| Formula | Symmetry | expt. | Functional | Remark | Pugh ratio (K/G) | Longitudinal elastic wave velocity (vl) [km s⁻¹] | Shear sound velocity [km s⁻¹] | Average sound velocity [km s⁻¹] | Debye characteristic temperature [K] | κ_min [W/(m K)] |
|---|---|---|---|---|---|---|---|---|---|---|
| hexagonal MoMnP₂ | #194 | - | r2SCAN meta-GGA | metallic, and in good metals electrons carry most of the heat | 1.31 | 6.87 | 4.23 | 4.67 | 577 | 1.5 |
| monoclinic Li₂Ba₃V₂O₇Cl₄ | #12 | - | r2SCAN meta-GGA | - | 2.22 | 4.56 | 2.42 | 2.71 | 304 | 0.74 |
| orthorhombic ScTaIr₂Sb₂ | #31 | - | r2SCAN meta-GGA | - | 2.17 | 4.74 | 2.53 | 2.83 | 309 | 0.73 |
| RhPdBi2 | P-3m1 | - | r2SCAN meta-GGA | metallic, and in good metals electrons carry most of the heat | 3.31 | 3.60 | 1.67 | 1.88 | 200 | 0.49 |
| monoclinic MgPd₈Te₂ | #12 | - | r2SCAN meta-GGA | metallic, and in good metals electrons carry most of the heat | 3.54 | 3.84 | 1.74 | 1.96 | 228 | 0.62 |
| tetragonal RhCuGe | #129 | - | r2SCAN meta-GGA | metallic, and in good metals electrons carry most of the heat | 3.04 | 5.22 | 2.50 | 2.81 | 352 | 1.0 |
| α-PbO2-type ZnF₂ | - | ZnF2 (rutile, P42/mnm): longitudinal speed of sound = 5.737 km/s (298 K, Hill average of single-crystal constants, ultrasonic pulse), transverse speed of sound = 2.82 km/s (296 K, isotropic Hill average from single-crystal elastic constants, ultrasonic pulse), Debye temperature = 416.7 K (296 K, from elastic constants, from Hill average sound velocities at room temperature, ultrasonic pulse) | r2SCAN meta-GGA | - | 3.09 | 5.58 | 2.66 | 2.99 | 396 | 1.2 |
| tetragonal Cs₃P₇ | #76 | - | r²SCAN+rVV10 | - | 2.45 | 2.68 | 1.38 | 1.54 | 142 | 0.29 |
| δ-GaSe | - | GaSe (hexagonal, P63/mmc): Debye temperature = 190 K (0 K) | r²SCAN+rVV10 | - | 1.62 | 3.41 | 1.98 | 2.20 | 225 | 0.49 |
| orthorhombic SrCu₂GaAl₂ | #63 | - | r2SCAN meta-GGA | metallic, and in good metals electrons carry most of the heat | 1.43 | 5.38 | 3.24 | 3.58 | 406 | 0.96 |
| SrSeO3 | P21/m | - | r2SCAN meta-GGA | - | 1.96 | 4.57 | 2.52 | 2.81 | 337 | 0.87 |
| monoclinic PbV₂O₆ | #12 | - | r²SCAN+rVV10 | - | 1.47 | 4.12 | 2.46 | 2.72 | 339 | 0.88 |
| tetragonal Tl₂Ba₂CuO₆ | #139 | Tl2Ba2CuO6 (Tl-2201): Debye temperature = 238 K (polycrystal, calorimetric, low-temperature limit, low-temperature specific heat) | r2SCAN meta-GGA | - | 2.00 | 4.16 | 2.28 | 2.54 | 300 | 0.76 |
| monoclinic Zr₄RhPd₃ | #6 | - | r2SCAN meta-GGA | metallic, and in good metals electrons carry most of the heat | 4.28 | 4.71 | 1.99 | 2.25 | 252 | 0.68 |
| CuInS2 | P3m1 | CuInS2 (roquesite, I-42d): Debye temperature = 273 K (extrapolated to 0 K) | r2SCAN meta-GGA | - | 3.19 | 4.51 | 2.12 | 2.39 | 256 | 0.63 |
| RhRuTe4 | P21/c | - | r2SCAN meta-GGA | metallic, and in good metals electrons carry most of the heat | 1.61 | 4.79 | 2.79 | 3.10 | 327 | 0.72 |
| monoclinic ScZn₂Si₂ | #12 | - | r2SCAN meta-GGA | metallic, and in good metals electrons carry most of the heat | 1.80 | 5.76 | 3.26 | 3.62 | 421 | 1.0 |
| orthorhombic TcCl₄ | #61 | - | r²SCAN+rVV10 | - | 1.46 | 3.06 | 1.83 | 2.03 | 208 | 0.45 |
| orthorhombic YCoAl₄ | #63 | - | r2SCAN meta-GGA | metallic, and in good metals electrons carry most of the heat | 1.49 | 6.73 | 4.00 | 4.43 | 513 | 1.2 |
| rhombohedral Bi₃AsTe₆ | #160 | - | r²SCAN+rVV10 | - | 1.57 | 2.76 | 1.62 | 1.80 | 167 | 0.32 |
| tetragonal YCo₂SiP | #107 | - | r2SCAN meta-GGA | metallic, and in good metals electrons carry most of the heat | 1.49 | 6.83 | 4.07 | 4.50 | 555 | 1.4 |
| monoclinic Ni₄CuSb | #12 | - | r2SCAN meta-GGA | metallic, and in good metals electrons carry most of the heat | 2.96 | 5.31 | 2.56 | 2.88 | 374 | 1.1 |
| rhombohedral Sc₈Ge₃SbTe₄ | #166 | - | r2SCAN meta-GGA | metallic, and in good metals electrons carry most of the heat | 1.56 | 5.02 | 2.95 | 3.27 | 338 | 0.73 |
| C20H34N4O18U2 | P-1 | - | r²SCAN+rVV10 | - | 2.47 | 3.31 | 1.70 | 1.90 | 272 | 0.86 |
| rhombohedral Mg₂Al₃VS₈ | #166 | - | r2SCAN meta-GGA | - | 2.46 | 7.00 | 3.59 | 4.03 | 449 | 1.1 |
| orthorhombic SnB₄S₇ | #31 | - | r2SCAN meta-GGA | - | 1.11 | 6.30 | 4.03 | 4.43 | 520 | 1.2 |
| tetragonal ScRhIn₂ | #139 | - | r2SCAN meta-GGA | metallic, and in good metals electrons carry most of the heat | 2.16 | 4.26 | 2.28 | 2.54 | 281 | 0.67 |
| La3Au2In4 | C2/m | - | r2SCAN meta-GGA | metallic, and in good metals electrons carry most of the heat | 1.89 | 3.60 | 2.00 | 2.23 | 222 | 0.47 |
| tetragonal SrLa₂Si₂ | #127 | - | r2SCAN meta-GGA | metallic, and in good metals electrons carry most of the heat | 1.54 | 4.55 | 2.69 | 2.98 | 288 | 0.58 |
| rhombohedral ZnAlSbTe | #160 | - | r²SCAN+rVV10 | - | 1.88 | 4.32 | 2.41 | 2.68 | 261 | 0.54 |
| orthorhombic BiAlGeO₅ | #55 | - | r2SCAN meta-GGA | - | 1.93 | 6.47 | 3.58 | 3.99 | 530 | 1.5 |
| RbSrPO4 | Pnma | - | r2SCAN meta-GGA | - | 2.28 | 4.86 | 2.56 | 2.86 | 347 | 0.92 |